First-principles data

DFT-HSE06 predicts that CuBeP (P6_3mc, hexagonal) has a calculated Eg (direct) of 2.139 eV.
DFT-PBEsol gives IrCrTa2 (P4/mmm, tetragonal) (-1.2% biaxial strain in the (001) plane) a volume of 15.0 Å3/atom.
DFT-r2SCAN predicts that ordered Cd0.5Zn0.5Te (Cm, monoclinic) has a formation energy of -0.56 eV per atom.
DFT-HSE06 gives Sn2MgP2 (Cmc2_1, orthorhombic) a volume of 24.9 Å3/atom.
DFT-r2SCAN predicts that Al3ScInN5 (R3m, rhombohedral) has a length of lattice vector a of 3.242 angstrom, a c-axis length of 40.21 angstrom, a mass density of 4.229 g cm⁻³, a ⟨dNN⟩ of 1.940 angstrom, a minimum distance from Sc to its nearest neighbors of 2.030 angstrom and a first-shell Sc bond distance (max.) of 2.134 angstrom.
vdW-DF3-opt1 gives NiAs-type TiS (remark: without LO-TO splitting) a top zone-centre optical mode of 356 cm^-1.
vdW-DF-cx gives In2Mg2NaBa (P-3m1, trigonal) a volume of 30.1 Å3/atom.
DFT-r2SCAN predicts that Mg2NbAg3 (P4/mmm) has an intrinsic resistivity at 300 K of 11.8 uOhm cm.
r2SCAN+rVV10 gives ordered Hf3Te0.5Se1.5 (Amm2, orthorhombic) (remark: doubtful: two programs disagree under rVV10) a c-axis length of 17.45 angstrom.
rigid-ion Morse (force field) gives Zr2MgO5 (Cmcm, orthorhombic) a volume of 13.8 Å3/atom.
DFT (LDA) gives HgBaKSb (F-43m, cubic) a hole effective mass (harmonic mean over directions) of 0.364 m_e.
DFT-PBEsol gives Ni10PdMn (C2/m, monoclinic) a bulk modulus of 218 GPa.